First-principles data

Ba3Sc2IrO9 (P-3m1) was studied in derived from Berry phases for the Born charges (r2SCAN), where its largest principal Born charge of Sc equals 6.32 e.